Within HSE06, aluminum-site germanium in AlGaZn3N4 (Cc, #9) (dopant: Ge, 16.7%) is found to have a computed widest gap near the Fermi level of 1.743 eV and a computed gap between filled and empty levels of 0.000 eV. orthorhombic TlO4Cl (Pnma, #62) was studied in LDA (remark: doubtful: it includes the strain energy of another functional's geometry), where its formation energy equals -0.4 eV/atom. As measured, it has a formation enthalpy of -138 kJ/mol (orthorhombic, 298 K). A neutral nickel-on-rhodium antisite defect in In3NiRh2Mg3 (P-62m, #189) (relative to the pure elements, supercell of 27 atoms) was studied in HSE06 (remark: doubtful: it includes the strain energy of another functional's geometry), where its formation energy equals 1.2 eV. Within HSE06, the (001) GaAgOS surface (P2_1/c, #14) (5.8 Å thick layer) is found to have an ionization potential of 6.8 eV. A neutral vacant sulfur site (site 3 of 7) in Sn3ZrS7Se (Pm, #6) (relative to the pure elements, supercell of 36 atoms) was studied in rVV10, where its formation energy equals 1.4 eV. Antimony-site lutetium (site 1 of 2) in hexagonal GeSb4Te7 (1 out of 12) was studied in HSE06 (remark: doubtful: it includes the strain energy of another functional's geometry), where its substitution energy equals -3.6 eV. In substituting for Zn (site 2 of 4) in Hg3Zn4Te7 (P1) (1 in 8) was studied in PBEsol (remark: doubtful), where its substitution energy equals 0.8 eV. Within BEEF-vdW, Na3Ba3SbBi2 (P-62m) is found to have an electron effective mass of 0.10 m_e. Within r²SCAN, MoRu3Si2 (P4/mmm) is found to have a formation energy of -0.5 eV/atom. Within PBEsol, the (110) W2VGeSi5 surface (I4mm, #107) (9.0 Å thick layer) is found to have a surface energy of 2.4 J/m2. The (10-10) surface of LiSnS2 (R-3m) (8.7 Å film) was studied in PBEsol, where its surface energy equals 0.5 J/m2. Within SOGGA, Sb substituting for S (site 5 of 10) in Ta2NbMo2S10 (P1) (1 in 20) (remark: doubtful: it includes the strain energy of another functional's geometry) is found to have a substitution energy of 2.0 eV. Within r²SCAN, a neutral Li vacancy (site 1 of 6) in Li3TaO4 (P2/c) (48-atom cell) is found to have a net spin moment of the cell of 1 μB and a largest spin moment on one atom of 0.589 μB. Within PBEsol, a neutral Ni-on-Pt antisite (site 3 of 3) in Sr2Pt4NiGe3 (P-4m2) (30-atom cell) is found to have a density of states within about 0.4 eV of the Fermi level of 0.708 states/eV per atom. the (100) HfO2 surface (Pmn2_1, #31) (6.8 Å thick layer) was studied in r²SCAN, where its ionization potential equals 6.0 eV. A neutral In vacancy (next to 2 As and 2 P) in In4NP2As (Pmm2) (32-atom cell, from the pure elements) was studied in r²SCAN+SOC (remark: doubtful: it includes the strain energy of another functional's geometry), where its formation energy equals 3.8 eV. alpha-PbO2-type GeO2 (Pbcn, #60) was studied in r²SCAN, where its shear modulus (Hill average) equals 145.4 GPa, its Young's modulus (Hill average) equals 367.6 GPa, its Poisson's ratio (Hill average) equals 0.264, its longitudinal speed of sound in a polycrystal equals 8.475 km/s, its transverse speed of sound in a polycrystal equals 4.798 km/s and its elastic Debye temperature equals 759.0 K. Measurements on GeO2 (amorphous) find a Poisson's ratio of 0.192 and a longitudinal speed of sound of 3510 m/s. Measurements on GeO2 (amorphous, vitreous) find a Young's modulus of 43.3 GPa (298 K). Measurements on GeO2 (rutile, P42/mnm) find a transverse speed of sound of 4.85 km/s (polycrystal). Measurements on GeO2 (tetragonal, P42/mnm) find a shear modulus of 150 GPa (isotropic average) and a Debye temperature of 870 K. Within r²SCAN+SOC, SnY2C (P6_3/mmc, #194) is found to have a density of states within about 0.2 eV of the Fermi level of 0.300 states/eV per atom. Within MVS, the (100) AlRu2La2 surface (Immm, #71) (8.0 Å thick layer) is found to have a density of states within about 0.2 eV of the Fermi level of 0.555 states/eV per atom. Lead-site titanium in rock-salt PbSe (1 out of 16) was studied in r²SCAN+rVV10 (remark: doubtful: the moment doesn't fit the electron count, so bands are partly filled on this k-mesh), where its net spin moment of the cell equals 1.477 μB and its largest spin moment on one atom equals 1.298 μB. Within PET-OMat-S (machine-learned potential), praseodymium-site yttrium in Ru2PrP2 (I4/mmm, #139) (1 out of 5) is found to have a substitution energy of 0.0 eV. Within PBEsol+DMFT, Mo2WTa3 (P4/mmm, #123) is found to have a largest lasting moment of a d shell in the paramagnet of 0.052 μB, a largest instantaneous moment of a d shell of 1.728 μB and a mass enhancement of the quasiparticles of 1.040. Within vdW-DF2, the (001) CuSc3 surface (Pnma, #62) (9.0 Å thick layer) (remark: doubtful: it includes the strain energy of another functional's geometry) is found to have a surface energy of 1.3 J/m2. A neutral vacant silicon site (next to 2 Mo, 6 Si, 2 Ta and 2 Ti) in TaMo2TiSi4 (Pmm2, #25) (periodic cell with 32 atoms) was studied in BLYP, where its density of states within about 0.4 eV of the Fermi level equals 0.560 states/eV per atom.